First-principles data

PET-MAD-S 1.6 (machine-learned potential) run on NbO₅Ta (Pmn2₁, no. 31) finished: V/N = 13.9 Å3/atom